Relaxed structures from a DFT study of these cases:
- Zr in place of one Al atom in the top plane of the Al/Co-terminated CoAl(110) surface
- Zr in place of one Al atom 2.1 Å below the Al/Co-terminated CoAl(110) surface
- Zr in place of one Al atom 4.1 Å below the Al/Co-terminated CoAl(110) surface

They can include metastable forms, forms that only their symmetry keeps from distorting, and reference structures, such as a clean host or a free molecule. Many lattices were held, and may come from another functional. Learned potentials proposed many of the starting structures, and made any amorphous part.

A slab (35 Al, 36 Co and 1 Zr atoms), relaxed in rev-vdW-DF2 with the first 24 atoms held:
72
Lattice="8.509 0 0 -2.8363 8.0223 0 0 0 23.5" pbc="T T F"
Al 0 0 5.5
Co 6.145 0.669 5.5
Al 3.782 1.337 5.5
Co 1.418 2.006 5.5
Al -0.945 2.674 5.5
Co 5.2 3.343 5.5
Al 2.836 4.011 5.5
Co 0.473 4.68 5.5
Al -1.891 5.348 5.5
Co 4.255 6.017 5.5
Al 1.891 6.685 5.5
Co -0.473 7.354 5.5
Co 4.255 0 7.506
Al 1.891 0.669 7.506
Co -0.473 1.337 7.506
Al 5.673 2.006 7.506
Co 3.309 2.674 7.506
Al 0.945 3.343 7.506
Co -1.418 4.011 7.506
Al 4.727 4.68 7.506
Co 2.364 5.348 7.506
Al 0 6.017 7.506
Co -2.364 6.685 7.506
Al 3.782 7.354 7.506
Al -0.001 0.002 9.503
Co 6.144 0.671 9.515
Al 3.783 1.337 9.508
Co 1.418 2.006 9.514
Al -0.946 2.674 9.508
Co 5.201 3.34 9.515
Al 2.838 4.009 9.503
Co 0.473 4.679 9.512
Al -1.89 5.345 9.503
Co 4.254 6.017 9.507
Al 1.89 6.688 9.503
Co -0.474 7.355 9.512
Co 4.257 0.004 11.513
Al 1.895 0.671 11.527
Co 8.033 1.338 11.512
Al 5.673 2.005 11.547
Co 3.312 2.673 11.512
Al 0.941 3.34 11.527
Co 7.088 4.007 11.513
Al 4.727 4.679 11.52
Co 2.364 5.348 11.494
Al 0 6.017 11.523
Co -2.364 6.686 11.494
Al 3.781 7.354 11.52
Co 6.15 0.659 13.548
Co 1.418 2.005 13.515
Co 5.195 3.351 13.548
Al 2.826 4.024 13.504
Co 0.462 4.673 13.509
Al -1.894 5.367 13.507
Co 4.254 6.017 13.501
Al 1.893 6.666 13.507
Co -0.463 7.36 13.509
Al -2.826 8.009 13.504
Al 3.792 1.344 13.552
Al 7.553 2.666 13.552
Co -0.426 1.262 15.441
Co 3.262 2.748 15.44
Co 7.061 4.08 15.434
Co 2.338 5.329 15.442
Co -2.338 6.704 15.442
Co 1.447 7.953 15.434
Al 1.948 0.671 15.665
Al 0.888 3.34 15.665
Al 4.704 4.743 15.683
Al -0.001 6.016 15.676
Al 3.805 7.29 15.683
Zr 5.672 2.005 15.879

A slab (35 Al, 36 Co and 1 Zr atoms), relaxed in rev-vdW-DF2 with the first 24 atoms held:
72
Lattice="8.509 0 0 -2.8363 8.0223 0 0 0 23.5" pbc="T T F"
Al 0 0 5.5
Co 6.145 0.669 5.5
Al 3.782 1.337 5.5
Co 1.418 2.006 5.5
Al -0.945 2.674 5.5
Co 5.2 3.343 5.5
Al 2.836 4.011 5.5
Co 0.473 4.68 5.5
Al -1.891 5.348 5.5
Co 4.255 6.017 5.5
Al 1.891 6.685 5.5
Co -0.473 7.354 5.5
Co 4.255 0 7.506
Al 1.891 0.669 7.506
Co -0.473 1.337 7.506
Al 5.673 2.006 7.506
Co 3.309 2.674 7.506
Al 0.945 3.343 7.506
Co -1.418 4.011 7.506
Al 4.727 4.68 7.506
Co 2.364 5.348 7.506
Al 0 6.017 7.506
Co -2.364 6.685 7.506
Al 3.782 7.354 7.506
Al 0 0 9.507
Co 6.147 0.669 9.513
Al 3.784 1.331 9.497
Co 1.418 2.003 9.512
Al -0.945 2.675 9.508
Co 5.201 3.341 9.512
Al 2.836 4.011 9.509
Co 0.471 4.682 9.512
Al -1.891 5.347 9.508
Co 4.254 6.019 9.512
Al 1.888 6.692 9.497
Co -0.475 7.353 9.513
Co 4.254 0 11.51
Al 1.894 0.664 11.531
Co 8.036 1.333 11.512
Al 5.677 2.002 11.532
Co 3.321 2.645 11.487
Al 0.936 3.339 11.525
Co -1.418 4.011 11.519
Al 4.736 4.683 11.525
Co 2.351 5.377 11.487
Al -0.005 6.02 11.532
Co -2.364 6.689 11.512
Al 3.778 7.357 11.531
Al 0 0 13.538
Co 6.159 0.674 13.523
Co 1.396 1.95 13.541
Al -0.919 2.666 13.548
Co 5.264 3.318 13.543
Co 0.408 4.703 13.543
Al 6.591 5.356 13.548
Co 4.276 6.072 13.541
Co -0.487 7.347 13.523
Al 3.797 1.302 13.565
Zr 2.836 4.011 13.648
Al 1.875 6.719 13.565
Co 4.254 -0.001 15.501
Co -0.458 1.332 15.468
Co 7.09 4.01 15.47
Co 6.129 6.689 15.468
Co 3.342 2.593 15.594
Co 2.329 5.428 15.594
Al 1.881 0.637 15.706
Al 5.707 1.988 15.701
Al -0.036 6.032 15.702
Al 3.79 7.384 15.705
Al 0.926 3.335 15.763
Al 4.745 4.686 15.763

A slab (35 Al, 36 Co and 1 Zr atoms), relaxed in rev-vdW-DF2 with the first 24 atoms held:
72
Lattice="8.509 0 0 -2.8363 8.0223 0 0 0 23.5" pbc="T T F"
Al 0 0 5.5
Co 6.145 0.669 5.5
Al 3.782 1.337 5.5
Co 1.418 2.006 5.5
Al -0.945 2.674 5.5
Co 5.2 3.343 5.5
Al 2.836 4.011 5.5
Co 0.473 4.68 5.5
Al -1.891 5.348 5.5
Co 4.255 6.017 5.5
Al 1.891 6.685 5.5
Co -0.473 7.354 5.5
Co 4.255 0 7.506
Al 1.891 0.669 7.506
Co -0.473 1.337 7.506
Al 5.673 2.006 7.506
Co 3.309 2.674 7.506
Al 0.945 3.343 7.506
Co -1.418 4.011 7.506
Al 4.727 4.68 7.506
Co 2.364 5.348 7.506
Al 0 6.017 7.506
Co -2.364 6.685 7.506
Al 3.782 7.354 7.506
Al 8.502 0.003 9.516
Co 6.148 0.674 9.523
Al 3.783 1.342 9.515
Co 1.418 2.006 9.519
Al 7.563 2.669 9.515
Co 5.198 3.337 9.523
Al 2.844 4.008 9.516
Co 0.485 4.649 9.489
Al 6.598 5.34 9.498
Co 4.255 6.017 9.526
Al 1.912 6.694 9.498
Co -0.485 7.385 9.489
Co 4.28 0.053 11.546
Co 8.026 1.333 11.539
Co 3.321 2.679 11.539
Co 7.066 3.958 11.546
Co 2.425 5.327 11.546
Co 6.085 6.707 11.546
Al 1.876 0.707 11.565
Al 5.673 2.006 11.552
Al 0.962 3.305 11.565
Al 4.748 4.672 11.554
Zr 0 6.017 11.582
Al 3.762 7.362 11.555
Co 4.256 6.017 13.549
Al 8.497 0.006 13.583
Co 6.145 0.677 13.551
Al 3.784 1.347 13.582
Co 1.42 2.006 13.574
Al 7.564 2.665 13.583
Co 5.203 3.335 13.551
Al 2.85 4.006 13.583
Co 0.49 4.641 13.63
Al 6.594 5.338 13.619
Al 1.917 6.696 13.619
Co -0.488 7.394 13.63
Co 4.247 0.014 15.514
Co -0.472 1.337 15.503
Co 3.314 2.676 15.503
Co -1.406 3.999 15.514
Co 2.372 5.335 15.514
Co -2.367 6.7 15.514
Al 5.676 2.007 15.707
Al 4.737 4.678 15.705
Al 0.003 6.018 15.745
Al 3.777 7.358 15.705
Al 1.885 0.691 15.762
Al 0.957 3.323 15.761
